DFT results

crystal & space group & theory & remark & formation energy per atom [eV atom⁻¹] \\
\hline
HfPt$_4$Se$_9$Te & P3m1, trigonal & DFT-LDA & doubtful: it includes the strain energy of another functional's geometry & -0.53 \\
CuSiSbS & R3m, rhombohedral & PET-OMAD-S (machine-learned potential) & - & -0.16 \\
Fe5In & P-3m1 & GGA-PBEsol & - & 0.12 \\
NiGaSb & R-3m, rhombohedral & SCAN+rVV10 & - & -0.24 \\
NbNi6Si & P-6m2 & SCAN+rVV10 & doubtful: it includes the strain energy of another functional's geometry & -0.28 \\
Hg$_2$Cu$_3$ & C2/m, monoclinic & BEEF-vdW & - & 0.26 \\
Zr$_2$PtS$_2$Se$_4$ & P3m1, trigonal & rVV10 & - & -1.07 \\
CdHgZn2Se4 & I-4 & MACE-MPA-0+D3(BJ) (machine-learned potential) & - & -0.53 \\
MgMo$_2$Si$_2$ & P4/mbm, tetragonal & SOGGA & - & -0.42 \\
K2TeBr4I2 & I4/m & MACE-MPA-0 (machine-learned potential) & - & -1.11 \\
TiMo & Amm2 & HSE & - & -0.05 \\
YScIn$_2$N$_4$ & P4mm, tetragonal & DFT-LDA & doubtful: it includes the strain energy of another functional's geometry & -1.28 \\
B$_5$PAs$_2$Sb$_2$ & Imm2, orthorhombic & PBEsol+D3(BJ) & doubtful: it includes the strain energy of another functional's geometry & 0.13 \\
Pt$_2$B & Pnnm, orthorhombic & r²SCAN-L & - & -0.24 \\
AgIn$_2$PSe$_2$ & I-4m2, tetragonal & r²SCAN & - & -0.47 \\
Cu$_2$AlBS$_4$ & I-4, tetragonal & PBEsol+D3 & doubtful: it includes the strain energy of another functional's geometry & -0.69 \\
CuCoP & F-43m & RPA@PBEsol & doubtful: it includes the strain energy of another functional's geometry & -0.11 \\
Mg2Cd2Te3S & Pm & PET-MAD-S 1.6 (machine-learned potential) & - & -0.85 \\
HgMg$_3$Te$_4$ & P-43m, cubic & MACE-MPA-0 (machine-learned potential) & - & -0.71 \\
Mg2AuN & R-3m & DFT-LDA & doubtful: it includes the strain energy of another functional's geometry & -0.73 \\
ScTi$_2$PdN & I4/mcm, tetragonal & MS0 & - & -1.20 \\
Mo$_2$WTiSi$_4$ & Pmm2, orthorhombic & r²SCAN & - & -0.22 \\
Y3In3Bi2O14 & C2 & r²SCAN & - & -2.21 \\
KAsTe2 & R3m & PET-OMAD-S (machine-learned potential) & - & -0.39 \\
SrPbAlNbO$_6$ & F-43m, cubic & LAK & - & -2.85 \\
ZnScAlSe$_3$Te & P1, triclinic & GGA-PBEsol & - & -0.85 \\
InAlS$_2$ & P-1, triclinic & PET-OMat-S+D3(BJ) (machine-learned potential) & - & -0.89 \\
Au$_2$Al$_2$Se$_3$S & P1, triclinic & SevenNet-0 (machine-learned potential) & - & -0.56 \\
SbB$_3$P$_2$As$_2$ & P3m1, trigonal & RPA@r²SCAN & - & -0.16 \\
Ti$_2$TaSn & Ama2, orthorhombic & HSE & doubtful: it includes the strain energy of another functional's geometry & -0.22 \\
K$_3$SbTe$_3$ & R3m, rhombohedral & GGA-PBEsol & - & -0.71 \\
BaGa$_3$Al & I4mm, tetragonal & PET-OMAD-S (machine-learned potential) & - & -0.40 \\